BiI in Pm-3m was studied in r2SCAN+D3(BJ), where its ΔEf equals 0.13 eV atom⁻¹. Experimentally, BiI (C2/m) has a formation enthalpy of -13.33 kcal/mol (298 K).
Within MACE-MPA-0 (machine-learned potential), Al2B4SbPAs4 in Cm is found to have a ΔEf of 0.05 eV atom⁻¹.
Within BLYP, Cs2GeF2Br2Cl2 in Fmmm (remark: doubtful: it includes the strain energy of another functional's geometry) is found to have a ΔEf of -1.85 eV atom⁻¹.
PdSnBiSb in Pm was studied in HSE06 (remark: doubtful: it includes the strain energy of another functional's geometry), where its ΔEf equals -0.05 eV atom⁻¹.
Within RPA@r2SCAN, indium monobismuthide in #225 is found to have a ΔEf of 0.05 eV atom⁻¹.
Within PBEsol, CuPS2 in R3m is found to have a ΔEf of -0.06 eV atom⁻¹.
Mg1 Sc2 Te4 in #40 was studied in r2SCAN, where its ΔEf equals -1.10 eV atom⁻¹.
Within r2SCAN, Sn5Ge6C in P3m1 is found to have a ΔEf of 0.37 eV atom⁻¹.
SrIrIn in Pnma was studied in HSE06 (remark: doubtful: it includes the strain energy of another functional's geometry), where its ΔEf equals -0.39 eV atom⁻¹.
Within HSE06, C2 Cr1 Mo1 in #187 is found to have a ΔEf of 0.21 eV atom⁻¹.
Within rev-vdW-DF2, Br1 I1 La2 O1 in #12 is found to have a ΔEf of -2.34 eV atom⁻¹.
Co5Au in Cmmm was studied in r2SCAN, where its ΔEf equals 0.08 eV atom⁻¹.
Within mBEEF, Fr2AgCl6 in Fm-3m (remark: doubtful: it includes the strain energy of another functional's geometry) is found to have a ΔEf of -1.15 eV atom⁻¹.
Cs1 Cu1 F6 Sc1 in #149 was studied in PBEsol, where its ΔEf equals -2.88 eV atom⁻¹.
Within r2SCAN+rVV10, Al4 Co1 Ni2 in #123 is found to have a ΔEf of -0.55 eV atom⁻¹.
Within PBE+U, Bi1 Li4 Mn3 O8 in #166 is found to have a ΔEf of -1.95 eV atom⁻¹.
Within PET-OMat-S (machine-learned potential), Al2 In3 N3 Sb2 in #44 is found to have a ΔEf of -0.01 eV atom⁻¹.
PtSn2Nb2S10 in P-3m1 was studied in r2SCAN+D3(BJ), where its ΔEf equals -0.82 eV atom⁻¹.
As1 Cl1 Te1 in #156 was studied in RPA@r2SCAN, where its ΔEf equals -0.34 eV atom⁻¹.
Within r2SCAN, Pb2 Se1 Te4 Zn3 in #107 is found to have a ΔEf of -0.27 eV atom⁻¹.
Within r2SCAN+D3(BJ)+SOC, Au4 Nb1 in #139 is found to have a ΔEf of -0.12 eV atom⁻¹.
Within LDA, Ge2 Pd1 Pt1 Si2 in #166 (remark: doubtful: it includes the strain energy of another functional's geometry) is found to have a ΔEf of -0.31 eV atom⁻¹.
Al2 Fe1 O1 Ti4 in #164 was studied in HSE06 (remark: doubtful: it includes the strain energy of another functional's geometry), where its ΔEf equals -0.70 eV atom⁻¹.
Within PET-MAD-S 1.6 (machine-learned potential), La1 Na2 Sb1 Se4 in #10 is found to have a ΔEf of -1.37 eV atom⁻¹.
Fe1 Ga2 Ti2 in #127 was studied in LDA (remark: doubtful: it includes the strain energy of another functional's geometry), where its ΔEf equals -0.37 eV atom⁻¹.
Mo5 Ta2 in #12 was studied in r2SCAN, where its ΔEf equals -0.15 eV atom⁻¹.
HfMoS2Te2 in P3m1 was studied in rVV10, where its ΔEf equals -0.73 eV atom⁻¹.
Cu2 In2 Ni1 Pd1 Zr2 in #115 was studied in optPBE-vdW, where its ΔEf equals -0.40 eV atom⁻¹.
Within PBEsol, Ni3 Si2 Y1 in #191 is found to have a ΔEf of -0.78 eV atom⁻¹.
Within LDA, Al2 Y3 Zn4 in #12 (remark: doubtful: it includes the strain energy of another functional's geometry) is found to have a ΔEf of -0.45 eV atom⁻¹.
Within AM05, Ni3 Sb4 Sr2 Zr1 in #115 is found to have a ΔEf of -0.57 eV atom⁻¹.
C2 Ge5 Hf3 Si4 in #160 was studied in r2SCAN, where its ΔEf equals 0.19 eV atom⁻¹.